DFT results

monoclinic Y₄N₂Se₂S (C2/m), at 600 kelvin; r²SCAN; cutoff frequency for 50% of the phonon heat transport 61 1/cm; cutoff frequency for 90% of the phonon heat transport 182 1/cm
rhombohedral Gd₄Si₃S₁₂ (R3c); r²SCAN; ω_max 571 1/cm; zone-center wavenumber ν_LO of the highest longitudinal mode 570 1/cm; average phonon frequency ⟨ω⟩ 239 1/cm; Debye temperature Θ_D based on the mean phonon frequency ⟨ω⟩ 459 K; widest gap in the phonon density of states 92 1/cm; ZPE 44.5 meV per atom
hexagonal W₇MoSe₁₆ (P6̄m2); r2SCAN+rVV10 (remark: without LO-TO splitting); highest Γ-point phonon frequency 333 1/cm
orthorhombic La₂SnS₅ (Pbam), at 300 kelvin; r²SCAN; lattice thermal conductivity κ_L of an individual 100 nm crystallite along the a axis 1.2 W m⁻¹ K⁻¹; lattice contribution to the thermal conductivity along b within one grain of size 100 nm 1.4 W m⁻¹ K⁻¹; intragrain lattice thermal conductivity along c for a grain size of 100 nm 2.7 W m⁻¹ K⁻¹
Mg(AsF6)2 (P-1), at 300 K; r2SCAN+rVV10; cubic-to-harmonic force ratio in percent at classical thermal displacements 15; four-phonon scattering as a percentage of all scattering of heat-carrying phonons 22; coherences' conductivity κ_C as a percentage of total lattice thermal conductivity 14
monoclinic Sr₃CaHf₄O₁₂ (Pm); r²SCAN (remark: signs depend on the cell's orientation); piezoelectric modulus e11 -0.26 C/m²; piezoelectric modulus e12 0.22 C/m²; piezoelectric modulus e13 0.05 C/m²; piezoelectric modulus e15 0.11 C/m²; piezoelectric modulus e24 0.13 C/m²; piezoelectric modulus e26 -0.08 C/m²
monoclinic EuPS₃ (P2₁/c), at 600 kelvin; r²SCAN; frequency below which phonons contribute 50% of κ_L in 100 nm grains 33 1/cm; frequency below which phonons contribute 90% of κ_L in 100 nm grains 59 1/cm
perovskite scandium chromite, at 300 kelvin; r2SCAN+U; frequency below which phonons contribute 50% of κ_L in 100 nm grains 122 1/cm; frequency below which phonons contribute 90% of κ_L in 100 nm grains 376 1/cm